DFT results

## B2 TmIn
r2SCAN results
bulk modulus: 64 GPa

## C14H14Cl2CuN2O (space group P2_1)
r²SCAN+rVV10 results
electrons per atom (filled shells, N 2p): 3.6
band centre from the valence band top (filled shells, N 2p): -4.90 eV
electrons per atom (filled shells, H 1s): 0.6
band centre from the valence band top (filled shells, H 1s): -5.75 eV
electrons per atom (filled shells, Cu 3d): 9.3
band centre from the valence band top (filled shells, Cu 3d): -2.07 eV

## LaMoN3 (space group R3c)
r²SCAN shifted to the HSE06 gap results
refractive index at 589 nm (across c): 4.15
refractive index at 589 nm (along c): 3.34

## Pd6CuIn (space group P4/mmm)
r2SCAN results
states at the Fermi level: 0.92 per eV per atom